Simulation summary

When a Zn atom (bonded to 5 O; 3.35 Å from the defect) at interstitial H (charge -1; as H on metal; nearest metals Ga at 1.6 Å, Ga at 1.6 Å, Ga at 2.5 Å, Ga at 3.1 Å and Ga at 3.3 Å) in amorphous In-Ga-Zn oxide (In:Ga:Zn = 1:4:1) is calculated with r2SCAN (remark: such values missed their lab check; a learned potential made the glass; usually not the lowest form at this charge; includes a lasting rearrangement of the glass; the sign means little, as η is near 1), the quadrupole coupling C_Q of ⁶⁷Zn is -14.1 MHz and the field-gradient asymmetry η is 0.93.

When the reaction N-H* + HfI4 → N-HfI3* + HI (first ligand exchange) on β-Si$_{3}$N$_{4}$(0001), surface coverage 6.0 NH$_{2}$ nm⁻² and 6.0 NH nm⁻² (1.50 nm² cell) is calculated with RPBE//r2SCAN+rVV10 (remark: r2SCAN+rVV10 missed its lab check on barriers; a lower path may exist; the path ends above the lowest product, and the step's own rise may be far lower), the overall barrier (largest rise from any state to a later one, desorption included) is 1.04 eV.